Simulation summary

DFT (r2SCAN) run on CaMg2Ga6 [Immm, orthorhombic] finished: optical absorption per unit volume of a small spherical particle in water between 400 and 700 nm = 8.7 μm²/μm³, optical absorption per unit volume of a small spherical particle in water between 700 and 1350 nm = 4.5 μm²/μm³
DFT (r2SCAN) run on LaIr2SnAs [P4/nmm, tetragonal] finished: maximum ρλ over the transport axes = 45.2 ×10⁻¹⁶ Ω m²
r²SCAN+rVV10 run on AgBiAuTe3 [P2_1/m, monoclinic] finished: number of 4d electrons per silver atom in filled states = 9.8, barycentre of the filled part of the Ag 4d band referenced to the Fermi energy = -4.32 eV, number of 6s electrons per bismuth atom in filled states = 1.9, barycentre of the filled part of the Bi 6s band referenced to the Fermi energy = -10.88 eV, number of 6p electrons per bismuth atom in filled states = 2.7, number of 5d electrons per gold atom in filled states = 9.7
DFT (r2SCAN) run on CaLaPd2 [Pmc2_1, orthorhombic] finished: C11 = 88.8 GPa, C12 = 57.1 GPa, C13 = 56.1 GPa, C22 = 93.1 GPa, C23 = 41.7 GPa, C33 = 83.6 GPa
DFT (r2SCAN) run on Ti8Mo2Os [C2/m, monoclinic] finished: average Bader volume of Ti = 12.4 Å³, average Bader volume of Mo = 24.4 Å³, average Bader volume of Os = 29.9 Å³
DFT (r2SCAN) run on LiBi3O4Cl2 [Amm2] finished: b-axis hole mass mh,b = 1.1 m_e, hole effective mass along the a axis = 2.4 m_e, hole effective mass along the c axis = 5.5 m_e
DFT (r2SCAN) run on SrCaPdO3 [Imm2] finished: b-axis hole mass mh,b = 0.63 m_e, hole effective mass along the a axis = 5.9 m_e
hybrid DFT (HSE06) run on ThSnN [P4/nmm] finished: calculated band gap including spin-orbit coupling = 0.00 eV
DFT (r2SCAN) run on Pd12Au6Al [R-3, rhombohedral] finished: N_4d(EF) of Pd in states/(eV·Pd atom) = 0.98, N_5d(EF) of Au in states/(eV·Au atom) = 0.17, N_3p(EF) of Al in states/(eV·Al atom) = 0.16
DFT (r2SCAN) run on NaSb5O8 [P-1, triclinic] finished: compression modulus = 24 GPa
DFT (r2SCAN) run on La2P3 [R-3m, rhombohedral] finished: real dielectric function ε1(633 nm) = 3.6, imaginary part of the dielectric function at 633 nm = 16
hybrid DFT (HSE06) run on C5H4N2O3S2 [P-1] finished: calculated energy band gap = 3.04 eV